RPBE ΔSCF on r2SCAN+rVV10 geometries predicts that a Ti atom (bonded to 4 F, and to 2 Si of the surface) of intact adsorbed TiF4 on clean C54 TiSi₂(001) surface (coverage 0.64 per nm²) (remark: not checked against measurements; the thin slab distorts; the surface is metastable, as it has a lower form; less sure for a transition metal in a compound) has a XPS chemical shift of Ti 2p3/2 vs. Ti bonded to 4 F in TiF₄(g) (adsorbate-free surface work function added) of -7.68 eV. PBEsol ΔSCF on r2SCAN+rVV10 geometries predicts that a surface Ti atom (bonded to 5 O, and to F of the adsorbate; 1.7 Å below the adsorbate-free surface's top heavy atom; Ti-O 1.75 to 2.14 Å, Ti-adsorbate F 2.03 Å) beside intact adsorbed MoF6 on hydroxylated anatase TiO2(001), with 4.7 terminal OH per nm² (coverage 0.78 per nm²) (remark: its lab check passed, but had no case like this; the real surface's full reconstruction is left out; at best metastable, as a reacted form is lower; less sure for a transition metal in a compound) has a Ti 2p3/2 CLS relative to the substrate component of 0.04 eV. PBEsol ΔSCF on r2SCAN+rVV10 geometries gives a surface Ti atom (bonded to 5 N, and to Cl of the adsorbate; 0.1 Å below the adsorbate-free surface's top heavy atom) beside the adsorbed product of the step AlMe2Cl → AlMeCl* + Me* on pristine TiN(100) (coverage 0.86 per nm²) (remark: its lab check passed, but had no case like this; the program warned about the relaxation's electronic state; the product may have lower forms) a Ti 2p3/2 CLS relative to the substrate component of 0.11 eV. PBEsol ΔSCF on r2SCAN+rVV10 geometries gives a Ti atom (in ClTi; bonded to Cl, and to 3 O of the surface) of the adsorbed product of the step O-H* + (O)2TiCl2* → (O)3TiCl* + HCl (earlier: TiCl4 binds at O-H and loses Cl as HCl, then the grafted group loses Cl as HCl to another O-H) on hydroxylated α-Al2O3(0001), with 15.3 bridging OH per nm² (coverage 0.73 per nm²) (remark: not checked against measurements; the product may have lower forms; less sure, as electrons probably drifted into a level that the hole pulls down; less sure for a transition metal in a compound) a shift in Ti 2p3/2 core ionisation energy relative to titanium attached to 4 Cl in TiCl₄ gas of -3.69 eV.